Calculated properties

| Compound | Symmetry | Theory | Volume [Å³/atom] |
|---|---|---|---|
| ZrTaGaC | No. 187 | r²SCAN | 16 |